rev-vdW-DF2 predicts that SiHI2 on Si/Ti-terminated Ti5Si3(0001) (remark: the program warned about an electronic state; some starts fell apart, so it may be short-lived) has a shortest bond from adsorbate I to surface Ti of 2.97 Å, a shortest bond from adsorbate Si to surface Ti of 2.48 Å, a shortest bond from adsorbate H to surface Ti of 2.10 Å, a I-Si bond length within the adsorbate of 2.57 Å and a Si-H bond length within the adsorbate of 1.57 Å.